Calculations on grain boundary diffusion of Sb along the Σ5 (310)[001] symmetric tilt grain boundary in fcc Cu with r2SCAN meta-GGA (remark: this method missed its lab check) yield an E$_m$ of the Sb–vacancy complex on Cu sites, ∥ [001] of 1.15 eV, a diffusion barrier of the Sb interstitial or interstitialcy along [001] of 1.07 eV and a diffusion barrier of the Sb interstitial or interstitialcy along [1$\bar{3}$0] of 1.17 eV. Calculations on gaseous Rh(CO)3(NO) (name: tricarbonyl(nitrosyl)rhodium) with B2GP-PLYP-D3(BJ)//ωB97X-D3(BJ) (remark: not checked against measurements) yield an AIE of 8.67 eV and a vertical electron affinity (VEA) of 0.15 eV. With r2SCAN meta-GGA, we obtain for polar orthorhombic ZrO$_2$ (space group 29) with cation-site Mg at 3.12% and compensating O vacancies on 1.56% of the O sublattice ((001)-oriented film at +3% biaxial strain, single Zr$_{31}$MgO$_{63}$ special quasirandom structure) (remark: not checked against measurements) a one third of the trace of the static dielectric tensor at fixed strain of 30.8, a static dielectric constant normal to the film at fixed strain of 34.0, a mean electronic dielectric constant of 4.90, a static dielectric constant along the long a axis at fixed strain of 21.7, a static relative permittivity ε$_r$ along the b axis at constant strain of 36.6 and a static relative permittivity ε$_r$ along the polar c-axis at constant strain of 34.0. With ωB97M-V//r2SCAN+rVV10, we obtain for Hf(OiPr)4 adsorbed on amorphous Si3N4 with 4.3 NH2 and 4.3 NH per nm² (adsorbed without dissociation, 0.43/nm²) (remark: not checked against measurements; partly dissociated, with a bond stretched by over 18%; one small patch, and a learned potential made the glass; counts from the monomer, though the vapour can be largely dimers; the surface is metastable, as it has a lower form; a bond of the surface opens) an E$_{ad}$ (negative values indicate attraction to the surface) of -2.14 eV. With ωB97X-D3(BJ), we obtain for gaseous RuOBr4 (name: tetrabromooxoruthenium) a Ru–O separation of 1.595 Å, a center–ligand internuclear distance R(Ru–Br) of 2.381 Å, a smallest Br–Ru–Br valence angle of 84 deg, a maximum Br–Ru–Br valence angle of 142 deg and a Br–Ru–O angle of 109 deg. With harmonic transition-state theory on r2SCAN+rVV10//rev-vdW-DF2, we obtain for Mo(110): H$_2$O$_2$* → 2 OH* (remark: the same calculation in rev-vdW-DF2 missed its lab check on barriers; no saddle, as the path falls straight to the products; a reactant or product has no intact minimum) a log₁₀(k_−1/s⁻¹), reverse step, per site with θ = 1 for each reacting adsorbate, T = 300 °C of -27.3. With scalar-relativistic Hartree-Fock, we obtain for an isolated pair of neutral He and Xe atoms (lowest electronic state found, head-on collision, by centre-of-mass energy) (remark: the same calculation in r2SCAN missed its lab check on noble gases' repulsion below 80 eV) a closest-approach distance at 1000 eV of 0.2932 Å and a closest-approach distance at 3000 eV of 0.1685 Å. With r2SCAN-D4//ωB97X-D3(BJ), we obtain for the gas-phase dissociative ionization e⁻ + VCl3(OEt) → VCl2(OEt) + Cl⁺ + 2 e⁻ (remark: not checked against measurements) a 0 K thermochemical threshold energy of 16.60 eV. With transition-state theory on r2SCAN+rVV10, we obtain for the reaction Mo(CO)6 → Mo(CO)5* + CO at a full inhibitor layer of methanethiol (bound by MeSH + OH* → CH3S* + H2O; 4.5 per nm²), less one molecule per cell, on non-crystalline Al$_2$O$_3$ with 7.2 surface OH groups per square nanometer (1.11 nm² surface unit cell, gas-phase pressure of 10 Pa) (remark: not checked against measurements; from a constrained structure, not a true saddle; one patch of a glass that a learned potential made; the slab has a lower form; with estimated vibrations) a log10 A (s⁻¹), reaction from the adsorbed state, 250 °C of 12.2 and a log10 of the surface reaction rate constant relative to the adsorbed state, k in s⁻¹, T = 250 °C of -10.5. With HSE06 on r2SCAN geometries, we obtain for an O atom (bonded to 2 Ga and 1 Zn; 3.75 Å from the defect) at interstitial H (charge +1; as a hydroxyl; nearest metals Ga at 2.4 Å, Ga at 2.4 Å, Ga at 2.7 Å, Ga at 2.8 Å and Ga at 3.2 Å) in amorphous In-Ga-Zn oxide (In:Ga:Zn = 1:2:1) (remark: such values missed their lab check; a learned potential made the glass; includes a lasting rearrangement of the glass) an oxygen-17 quadrupolar coupling C_Q of 3.01 MHz. Calculations on an In atom (bonded to 6 O; 3.54 Å from the defect) at an O vacancy holding one H (charge +1; as H on metal; the missing O was bonded to 4 In; nearest metals In at 2.1 Å, In at 2.2 Å, In at 2.3 Å, In at 2.6 Å and In at 3.5 Å) in a-In–Ga–Zn–O with cation ratio In:Ga:Zn = 10:1:1 with r2SCAN meta-GGA (remark: not checked against measurements; a learned potential made the glass; without the cell's charged background, about 0.2 eV higher per unit of positive charge; with the core hole its sign may differ) yield an initial-state chemical shift of the In 1s binding energy from its mean in the defect-free film of -0.08 eV and an initial-state indium 1s core-electron binding energy minus that of the same atom without the defect of -0.08 eV. Calculations on the reaction OH* + aniline → NHPh* + H2O on hydroxylated α-cristobalite SiO$_2$(101) (4.9 single silanols/nm²) (1.63 nm² surface unit cell, gas-phase pressure of 10 Pa) with transition-state theory on rev-vdW-DF2//r2SCAN+rVV10 (remark: not checked against measurements) yield an E$_a$ for desorption of the gaseous product (Arrhenius, 250 °C) of 0.47 eV and a log10 of the desorption rate constant of the gaseous product in s⁻¹ at 250 °C of 11.6. Calculations on Cl on O's site in amorphous In-Ga-Zn oxide (In:Ga:Zn = 1:1:2) (at an O site originally bonded to Zn at 1.94 Å, Zn at 2.00 Å, In at 2.12 Å, Ga at 2.14 Å, Fermi level at the conduction band minimum, against ½Cl2 and ½O2) with r2SCAN meta-GGA (remark: a learned potential made the glass; not checked against measurements; one site in one model) yield an energy of formation for charge state +1 of 1.74 eV. With r2SCAN meta-GGA, we obtain for an In atom (bonded to 5 O; 2.71 Å from the defect) at an O vacancy holding two H (charge +2; as one H on metal and a hydroxyl; the missing O was bonded to 2 In, 1 Ga and 1 Zn; nearest metals Ga at 2.0 Å, In at 2.2 Å, Zn at 2.5 Å, In at 2.5 Å and Zn at 3.2 Å) in a-InGaZnO$_4$ (remark: not checked against measurements; a learned potential made the glass; without the cell's charged background, about 0.2 eV higher per unit of positive charge; with the core hole its sign may differ) an initial-state chemical shift of the In 1s binding energy from its mean in the defect-free film of 0.41 eV and an initial-state indium 1s core-electron binding energy minus that of the same atom without the defect of 0.41 eV. With HSE06 hybrid DFT, we obtain for an N DB with two Ga back bonds and one Al back bond near the SiO$_2$/Al$_{0.25}$Ga$_{0.75}$N interfaces on the polar faces (0.8 Å into the Al0.25Ga0.75N from interface 2, the N face, (000-1), of Al0.25Ga0.75N against SiO2, total charge +1, reaction: N-H + H on an anion → bare N + H2) (remark: one path at one site in one model; not checked against measurements) an energy of the reaction's starting state measured from an isolated uncharged dangling bond, H$_2$ in vacuum and a hole at the Al$_{0.25}$Ga$_{0.75}$N valence-band top of -5.32 eV. With LDA on r2SCAN+rVV10 geometries, we obtain for a t-Hf$_{0.5}$Zr$_{0.5}$O$_2$ (100) slab in vacuum (P42/nmc, 8 cation layers) (bare slab with cations ordered in alternating Hf and Zr planes, Miller indices for a 3.6 × 3.6 × 5.2 Å cell) (remark: not checked against measurements; the film left that phase as it relaxed, and what it became depends on the search) a slab energy in excess of the bulk crystal divided by the total area of both surfaces of 1.476 J m⁻², a total energy relative to the bulk m-phase (P21/c) of 511.6 meV per cation and a magnitude of the vacuum-level step across the film of 0.00 eV. With r2SCAN-D4//PBE0-D3(BJ), we obtain for the gas-phase reaction Si(OMe)3(O2CH) → SiH(OMe)3 + CO2 (remark: not checked against measurements) an enthalpy change of the reaction at 298 K of 80.9 kJ mol⁻¹. Calculations on a Cu$_\text{Hf}$ center in monoclinic HfO$_2$ in P2$_1$/c, monoclinic (charge 0, spin 1/2, about C1 symmetry, nucleus: O with 1 Cu at 1.86 Å and 2 Hf at 2.13 to 2.17 Å, 2.77 Å from the atom with the most spin) with HSE06 hybrid DFT (remark: a lower, rearranged state exists) yield an isotropic hyperfine interaction with the oxygen-17 nucleus of -6.80 MHz, an anisotropic part b of the ¹⁷O hyperfine interaction (A∥ = a$_{iso}$ + 2b) of -4.32 MHz, a quadrupolar coupling constant χ of oxygen-17 of -7.26 MHz, an EFG asymmetry parameter η of 0.48, a Voronoi atomic spin population ρ of 0.025 electrons and a N$_s$↑ − N$_s$↓ in the atom's PAW sphere of 0.001 electrons. With r2SCAN+rVV10, we obtain for a single Cu adatom on bare wurtzite ZnO(10-10) a nearest-neighbour distance to O at the preferred adsorption site of 1.87 Å, a vertical distance above the outermost atom of the clean surface, at the minimum-energy site of 1.38 Å, a Bader charge at the lowest-energy site of 0.24 e and a size of the adatom's Hirshfeld spin moment at its lowest-energy binding site of 0.56 μ_B. Calculations on one W atom on free-standing monolayer 1H-WSe2 with two Se vacancies, one in each face and as close as they can be with HSE06+rVV10 on r2SCAN+rVV10 geometries (remark: the same calculation in r2SCAN+rVV10 missed its lab check) yield a depth of the deepest binding site below the free-atom energy (positive if bound) of 5.21 eV, an energy of the transition state for crossing the sheet, with the free atom as zero of -3.48 eV, a ΔE$_{min}$ (ref. adatom on pristine sheet) of -4.04 eV and an E$_{TS}$ for penetration vs. adatom on the pristine sheet of -2.31 eV. Calculations on PdAl$_2$ in Fm$\bar{3}$m, cubic (single-crystalline, (001) top surface, in-plane current with I ⟂ [110], specularity parameter p = 0 at all surfaces) with r2SCAN + a Boltzmann size-effect model (remark: not checked against measurements; its bulk resistivity comes from a calculation that missed its lab check) yield an electrical resistivity at T = 295 K for a square cross-section interconnect line with 5 nm width of 23.1 μΩ cm, an electrical resistivity at T = 295 K for a square cross-section interconnect line with 10 nm width of 14.4 μΩ cm and an electrical resistivity at T = 295 K for a square cross-section interconnect line with 20 nm width of 10.0 μΩ cm. Calculations on the gas-phase dissociation CoMe⁺ → Co + CH3⁺ with ωB97M-V//ωB97X-D3(BJ) (remark: not checked against measurements; the double hybrid and the other functionals disagree) yield a dissociation energy (T = 0 K) of 4.72 eV. Calculations on bulk Ge (Fd-3m) containing Sb_Ge defects at a site fraction of 1.56% (6.8×10²⁰ cm⁻³) (non-SOC calculation, ordered array of neutral impurities, host at its undoped r2SCAN lattice constants, conduction band edge defined at L) with r2SCAN meta-GGA (remark: not checked against measurements) yield a Fermi energy measured from the bottom of the conduction band for rigid filling of the undoped host bands with as many electrons of 0.409 eV and a density of states at E$_F$ with the host bands unperturbed and E$_F$ shifted to give the same electron concentration of 4.4e+21 per eV per cm³. With scalar-relativistic Hartree-Fock, we obtain for an isolated pair of neutral Ge and Xe atoms (lowest electronic state found, head-on collision, by centre-of-mass energy) (remark: not checked against measurements) a closest-approach distance at 1000 eV of 0.666 Å and a closest-approach distance at 3000 eV of 0.470 Å.